First-principles data

formula  symmetry  theory  remark  energy of mixing from SiGe and SiC in the Imm2 structure [meV/atom]
Si6Ge5C  C2  vdW-DF-C09  doubtful: it includes the strain energy of another functional's geometry  48.72
Si6GeC5  C2  PET-OMat-S (machine-learned potential)  -  60.46